First-principles data

Compound  System  Theory  Remark  net IAO charge on the outer-sphere waters [e]
aqueous [Cu(CN)(H2O)4]⁺  square pyramidal, doublet, ligand bound by 1 C; ligand, in any protonation state: cyanide  ωB97M-V/SMD//B3LYP-D4 with 12 explicit outer waters  -  0.47
[GaF6]3- (solvent: water)  octahedral, singlet  ωB97M-V/SMD//B3LYP-D4 with 12 explicit outer waters  -  -0.69
[FeCl6]3- (solvent: water)  octahedral, sextet  ωB97M-V/SMD//B3LYP-D4 with 12 explicit outer waters  -  -0.61
aqueous [Ir(NH3)2(H2O)4] complex with a net charge of +4  octahedral, doublet  ωB97M-V/SMD//B3LYP-D4 with 12 explicit outer waters  a ligand is largely a radical, so the oxidation state is only formal  1.60
aqueous [MoOF5(OH)]³⁻  pentagonal bipyramidal, doublet  ωB97M-V/SMD//B3LYP-D4 with 12 explicit outer waters  -  -0.75
[Pb(H2O)6]2+ cation in aqueous media  pentagonal pyramidal, singlet  ωB97M-V/SMD//B3LYP-D4 with 12 explicit outer waters  -  0.38
[Fe(NH3)(H2O)5]3+ cation in aqueous media  octahedral, sextet  ωB97M-V/SMD//B3LYP-D4 with 12 explicit outer waters  -  0.91
[Al(C3H3O4)(H2O)4]2+ cation in aqueous media  octahedral, singlet, ligand bound by 2 carboxyl O, protonated at carboxyl O; ligand, in any protonation state: malonate  ωB97M-V/SMD//B3LYP-D4 with 12 explicit outer waters  -  0.77